cesium nickel arsenide Cs2NiAs2 (space group Cmcm), temperature: 600, doping: 20; r2SCAN's bands with HSE06's correction to the gap (without spin-orbit coupling); theoretical band gap of the bands used, negative for an overlap: 1.58 eV